According to RPBE with the computational hydrogen electrode, the Ir₃Au overlayer on Ru-covered Rh(111) (strain +1%) has an overpotential for O₂ reduction of 0.944 V.